Computed values

r2SCAN meta-GGA gives Mg5Ag4Bi (P4/mmm) (remark: metallic, and in good metals electrons carry most of the heat) a bulk over shear modulus of 3.67, a longitudinal sound speed of 3.65 km/s, a transverse sound speed of 1.63 km/s, a mean sound speed of 1.84 km/s, a Debye temperature of 203 K and a minimum lattice thermal conductivity of 0.53 W/(m K).